DFT results

Crystal; Case; Functional; Remark; Result
amorphous InGaZnO4 of low density (5.24 g/cm³); "13 O atoms (those within 4 Å of the defect) at an O vacancy (charge +2; the missing O was bonded to 2 Ga and 1 Zn; nearest metals Zn at 2.3 Å, Ga at 2.5 Å, Ga at 2.7 Å, In at 3.3 Å and Ga at 3.8 Å)"; r²SCAN; "not checked against measurements; a learned potential made the glass; includes a lasting rearrangement of the glass; without the cell's charged background, about 0.2 eV higher per unit of positive charge"; mean initial-state chemical shift in O 1s binding energy with respect to the same sites in the defect-free host 0.00 eV
Ti3AlC(001)/m-HfO2(001)/Ti3AlC(001) stack; model's 3 O atoms bonded to two Hf and one Al in the monoclinic HfO2(001) in a stack; PBEsol on r2SCAN geometries; "atoms' shifts narrowly missed their lab check; one small model of the interface; the stack's own moments are left out; the shift's zero is unsure by a few tenths of an eV"; "average initial-state O 1s XPS shift from the mean binding energy in the monoclinic HfO2(001) region 3–5.5 Å away from the metal -0.05 eV; minimum initial-state O 1s core-level shift relative to the mean line position 3 to 5.5 Å from the metal in monoclinic HfO2(001) -0.22 eV; upper end of the range of initial-state oxygen 1s XPS shifts from the mean peak position in monoclinic HfO2(001) at a distance of 3 to 5.5 Å from the metal 0.05 eV"
amorphous SiO2 on amorphous InGaZnO4; model's 2 O atoms bonded to two Ga and two Zn in the amorphous InGaZnO4 in a stack; PBEsol on HSE06 geometries; "atoms' shifts narrowly missed their lab check; one small model of the interface"; "average initial-state oxygen 1s core-level binding energy shift with respect to the mean line position within the amorphous InGaZnO4 -0.05 eV; lowest initial-state shift ΔEB of the O 1s level relative to its mean in the interior of the amorphous InGaZnO4 -0.16 eV; maximum initial-state O 1s XPS chemical shift, measured from the mean peak position inside the amorphous InGaZnO4 0.07 eV"
amorphous In-Ga-Zn oxide (In:Ga:Zn = 1:1:2); "12 O atoms (those within 4 Å of the defect) at an O vacancy holding one H (charge +1; as H on metal; the missing O was bonded to 3 In and 1 Zn; nearest metals Zn at 1.9 Å, In at 2.2 Å, In at 2.3 Å, In at 2.7 Å and Zn at 3.6 Å)"; r²SCAN; "not checked against measurements; a learned potential made the glass; includes a lasting rearrangement of the glass; without the cell's charged background, about 0.2 eV higher per unit of positive charge"; mean initial-state chemical shift in O 1s binding energy with respect to the same sites in the defect-free host 0.06 eV
amorphous In-Zn mixed oxide with a molar In-to-Zn ratio of 5:1; "13 O atoms (those within 4 Å of the defect) at an O vacancy (charge +2; the missing O was bonded to 4 In; nearest metals In at 2.1 Å, In at 2.2 Å, In at 2.4 Å, In at 2.8 Å and In at 3.6 Å)"; r²SCAN; "not checked against measurements; a learned potential made the glass; without the cell's charged background, about 0.2 eV higher per unit of positive charge"; mean initial-state chemical shift in O 1s binding energy with respect to the same sites in the defect-free host 0.02 eV
a-In–Ga–Zn–O with cation ratio In:Ga:Zn = 1:2:1; "13 non-hydroxyl O atoms (those within 4 Å of the defect) at interstitial H (charge -1; as a hydroxyl; nearest metals Zn at 2.3 Å, Zn at 2.4 Å, Ga at 2.5 Å, In at 2.7 Å and In at 3.0 Å)"; r²SCAN; "not checked against measurements; a learned potential made the glass; metals trap two of the electrons, and in HSE06 such forms are almost never as stable as charge +1; without the cell's charged background, about 0.2 eV higher per unit of positive charge"; mean initial-state chemical shift in O 1s binding energy with respect to the same sites in the defect-free host -0.06 eV
a-In–Ga–Zn–O with cation ratio In:Ga:Zn = 2:1:1; "12 O atoms (those within 4 Å of the defect) at an O vacancy holding one H (charge -1; as H on metal; the missing O was bonded to 2 In and 2 Zn; nearest metals Zn at 1.5 Å, In at 2.1 Å, In at 2.2 Å, Zn at 2.4 Å and In at 3.4 Å)"; r²SCAN; "not checked against measurements; a learned potential made the glass; it may ionize in a larger cell; metals trap two of the electrons, and in HSE06 such forms are almost never as stable as charge +1; without the cell's charged background, about 0.2 eV higher per unit of positive charge"; mean initial-state chemical shift in O 1s binding energy with respect to the same sites in the defect-free host 0.00 eV
a-In–Ga–Zn–O with cation ratio In:Ga:Zn = 5:1:6; "17 O atoms (those within 4 Å of the defect) at an O vacancy holding one H (charge -1; as H on metal; the missing O was bonded to 1 In, 1 Ga and 1 Zn; nearest metals In at 1.7 Å, In at 2.0 Å, In at 2.3 Å, Zn at 2.3 Å and Zn at 3.7 Å)"; r²SCAN; "not checked against measurements; a learned potential made the glass; the structure isn't a minimum in HSE06; metals trap two of the electrons, and in HSE06 such forms are almost never as stable as charge +1; without the cell's charged background, about 0.2 eV higher per unit of positive charge"; mean initial-state chemical shift in O 1s binding energy with respect to the same sites in the defect-free host -0.04 eV
a-In–Ga–Zn–O with cation ratio In:Ga:Zn = 4:1:1; "13 O atoms (those within 4 Å of the defect) at interstitial H (charge -1; as H on metal; nearest metals In at 1.8 Å, In at 2.5 Å, In at 2.9 Å, Zn at 3.3 Å and Zn at 3.5 Å)"; r²SCAN; "not checked against measurements; a learned potential made the glass; usually not the lowest form at this charge; includes a lasting rearrangement of the glass; without the cell's charged background, about 0.2 eV higher per unit of positive charge"; mean initial-state chemical shift in O 1s binding energy with respect to the same sites in the defect-free host -0.22 eV
amorphous In-Ga mixed oxide with a molar In-to-Ga ratio of 1:5; "19 O atoms (those within 4 Å of the defect) at an O vacancy holding one H (charge -1; as H on metal; the missing O was bonded to 3 Ga; nearest metals Ga at 1.6 Å, In at 1.8 Å, Ga at 2.1 Å, Ga at 3.1 Å and Ga at 3.4 Å)"; r²SCAN; "not checked against measurements; a learned potential made the glass; metals trap two of the electrons, and in HSE06 such forms are almost never as stable as charge +1; without the cell's charged background, about 0.2 eV higher per unit of positive charge"; mean initial-state chemical shift in O 1s binding energy with respect to the same sites in the defect-free host -0.12 eV
amorphous In-Ga-Zn oxide (In:Ga:Zn = 3:1:2); "13 non-hydroxyl O atoms (those within 4 Å of the defect) at interstitial H (charge +1; as a hydroxyl; nearest metals In at 2.6 Å, In at 2.6 Å, In at 2.7 Å, Ga at 2.8 Å and Ga at 2.9 Å)"; r²SCAN; "not checked against measurements; a learned potential made the glass; without the cell's charged background, about 0.2 eV higher per unit of positive charge"; mean initial-state chemical shift in O 1s binding energy with respect to the same sites in the defect-free host 0.05 eV
amorphous In-Ga-Zn oxide (In:Ga:Zn = 2:2:1); "12 non-hydroxyl O atoms (those within 4 Å of the defect) at interstitial H (charge +1; as a hydroxyl; nearest metals Zn at 2.4 Å, Zn at 2.6 Å, In at 2.7 Å, In at 2.7 Å and In at 2.8 Å)"; r²SCAN; "not checked against measurements; a learned potential made the glass; without the cell's charged background, about 0.2 eV higher per unit of positive charge"; mean initial-state chemical shift in O 1s binding energy with respect to the same sites in the defect-free host 0.11 eV